Simulation summary

## Ga₃Al₃P₂As₄ in No. 156, Mg_Al center (next to 1 As and 3 P), 1/9 substitution
DFT (PBEsol) results
remark: doubtful
substitution energy: 0.62 eV